Calculations on YMn2O5 in Pbam with r2SCAN+U yield a total magnetic moment per atom of 0.00 Bohr magnetons per atom.

Calculations on Pb7Al16SbTe32 in I422 with HSEsol (remark: the magnetic order is undecided) yield a total magnetic moment per atom of 0.02 Bohr magnetons per atom.

With r2SCAN+U, we obtain for MnTi7Si8O28 in P1 a total magnetic moment per atom of 0.00 Bohr magnetons per atom.

Calculations on CaTa2Ir2 in I4/mmm with DFT-r2SCAN yield a total magnetic moment per atom of 0.00 Bohr magnetons per atom.

With r2SCAN+rVV10, we obtain for Sr2AlSbO6 in Fm-3m a total magnetic moment per atom of 0.00 Bohr magnetons per atom.

Calculations on Bi3PdTa12O36 in P1 with HSEsol (remark: the magnetic order is undecided) yield a total magnetic moment per atom of 0.02 Bohr magnetons per atom.

With DFT (LDA), we obtain for Pb31GeSe32 in R3m a total magnetic moment per atom of 0.00 Bohr magnetons per atom.

With r2SCANh, we obtain for Mg7Zn4GeO12 in P3m1 a total magnetic moment per atom of 0.00 Bohr magnetons per atom.